Simulation summary

We ran Tersoff (force field) on Ge3Si in P-4m2 (-0.75% uniaxial strain along [100]) and found that its energy difference ΔE with respect to the unstrained lattice is 0.559 meV/atom and its σ (uniaxial, tension positive) is -1.086 GPa.
We ran MEAM (force field) on body-centered cubic Mo (+2.4% biaxial strain in the (001) plane, other dimensions held) and found that its energy difference ΔE with respect to the unstrained lattice is 33.20 meV/atom and its average in-plane stress (σxx + σyy)/2 (tensile > 0) is 13.40 GPa.
When Co3RuSi4 in R3 (-1.5% biaxial strain in the (0001) plane) is calculated with CHGNet 0.3.0 (machine-learned potential), the energy difference ΔE with respect to the unstrained lattice is 4.466 meV/atom and the average in-plane stress (σxx + σyy)/2 (tensile > 0) is -4.132 GPa.
We ran SevenNet-l3i5 (machine-learned potential) on RuTiSr3O7 in I4mm (-1.5% biaxial strain in the (110) plane) and found that its energy difference ΔE with respect to the unstrained lattice is 4.798 meV/atom and its average in-plane stress (σxx + σyy)/2 (tensile > 0) is -3.913 GPa.
When β-Sn3N4 in P63/m (+1.5% uniaxial strain along [0001]) is calculated with SevenNet-l3i5+D3(BJ) (machine-learned potential), the energy difference ΔE with respect to the unstrained lattice is 2.271 meV/atom and the σ (uniaxial, tension positive) is 2.813 GPa.
We ran GGA-PBEsol on ScInN2 in P3m1 (+2% uniaxial strain along [1-100]) and found that its energy difference ΔE with respect to the unstrained lattice is 2.417 meV/atom and its σ (uniaxial, tension positive) is 2.692 GPa.
When SnInAg2 in Cmmm (+2% biaxial strain in the (010) plane, other dimensions held) is calculated with PET-MAD-S 1.6 (machine-learned potential), the energy difference ΔE with respect to the unstrained lattice is 6.644 meV/atom and the average in-plane stress (σxx + σyy)/2 (tensile > 0) is 2.415 GPa.
We ran GGA-PBE on Zr3TiO8 in C222 (-2.25% biaxial strain in the (100) plane) (remark: doubtful: it includes the strain energy of another functional's geometry) and found that its energy difference ΔE with respect to the unstrained lattice is 12.68 meV/atom.
When Ti7HfSi8 in Pm (-1% uniaxial strain along [010]) is calculated with MACE-MPA-0 (machine-learned potential), the energy difference ΔE with respect to the unstrained lattice is 0.894 meV/atom and the σ (uniaxial, tension positive) is -1.869 GPa.
When GaAlN2 in Pmn21 (+1.6% biaxial strain in the (001) plane) is calculated with SevenNet-0+D3(BJ) (machine-learned potential), the energy difference ΔE with respect to the unstrained lattice is 6.992 meV/atom and the average in-plane stress (σxx + σyy)/2 (tensile > 0) is 6.263 GPa.
When 18H-SiC in P3m1 (+2% biaxial strain in the (11-20) plane) is calculated with GGA-PBEsol, the energy difference ΔE with respect to the unstrained lattice is 13.72 meV/atom and the average in-plane stress (σxx + σyy)/2 (tensile > 0) is 10.40 GPa.
When Ga2In2SSe3 in P3m1 (+1% biaxial strain in the (0001) plane) is calculated with MACE-MPA-0+D3(BJ) (machine-learned potential), the energy difference ΔE with respect to the unstrained lattice is 1.687 meV/atom and the average in-plane stress (σxx + σyy)/2 (tensile > 0) is 0.984 GPa.